Simulation summary

PBEsol+U+V (U and V by linear response) run on vanadium dioxide(B), element: V finished: largest moment of an atom by PBEsol+U+V = 0.86 μB
PBEsol+U+V (U and V by linear response) run on rhombohedral V3MoO6 in R3, element: V finished: largest moment of an atom by PBEsol+U+V = 1.65 μB